Computed values

Task: estimate the RPBE result for Zr diffusion along the coincidence interface of Cu(111) with Ta-terminated WC-type TaN(0001) (4:3 coincidence cell, rotation angle 30°, TaN strained by -0.6% and -0.6%) (remark: the same calculation in r2SCAN missed its lab check; an idealized interface).
Answer: activation energy including any defect formation (along [-101]) 0.79 eV, activation energy including any defect formation (along [1-21]) 0.79 eV, activation energy in the easiest direction minus the bulk's -0.59 eV and activation energy in the easiest direction minus the bulk's, plus the segregation energy -0.97 eV

Q: What does r²SCAN give for F diffusion along the coincidence interface of Ir(111) with Si-terminated 3C-SiC(111) (matched at 4:3 surface cells, rotated by 30°, SiC strained by 1.9% and 1.9%) (remark: this method missed its lab check; an idealized interface)?
A: The activation energy including any defect formation (along [-101]) is 2.30 eV, the activation energy including any defect formation (along [1-21]) is 2.30 eV, the activation energy in the easiest direction minus the bulk's is -0.63 eV and the activation energy in the easiest direction minus the bulk's, plus the segregation energy is -3.25 eV.